{"compound": "3C-SiC", "space_group": "F-43m", "system": "Y on C's site, charge +3, Y relaxed off the site, no free-carrier scattering, 1e20 defects/cm³", "method": "r²SCAN + T-matrix and Boltzmann transport", "remark": "this method missed its lab check on dopants that give free carriers; the defect's scattering is probably a little low; may not be converged in the phonon mesh", "relative lowering of the 300 K lattice thermal conductivity [%]": 70, "excess thermal resistivity at 300 K [m K/kW]": 4.7}